Computed values

[HSE06] Pd₃AuSn in #15, (001) facet, thickness t = 9.2 Å: density of states within about 0.2 eV of the Fermi level = 0.360 states/eV per atom
[r²SCAN] Pt₂Ni₃Al₅ in #123, (101) facet, thickness t = 8.7 Å: density of states within about 0.2 eV of the Fermi level = 0.424 states/eV per atom
[PBEsol] MgGa₂ in #139, (110) facet, thickness t = 10.7 Å: density of states within about 0.2 eV of the Fermi level = 0.421 states/eV per atom
[vdW-DF] La6Te3SeS2 in C2/m, (010) surface, 19.3 Å film: density of states within about 0.2 eV of the Fermi level = 0.638 states/eV per atom